At the PBEsol level, a two-dimensional structure of Hf2SnS3O3 (remark: doubtful) shows an E_vac − E_CBM of 4.63 eV.
According to PBEsol, the In2AlAsSb2(11-20) surface [P3m1, no. 156] (8.8 Å film) has an E_vac − E_CBM of 3.98 eV.
At the PBE+D3(BJ) level, the PbSiC2(11-20) surface [P3m1, no. 156] (3.4 Å film) shows an E_vac − E_CBM of 4.16 eV.
According to PBE0@PBE, the (10-10) surface of CsMgCl3 [P63/mmc] (18.7 Å film) has an E_vac − E_CBM of 0.44 eV.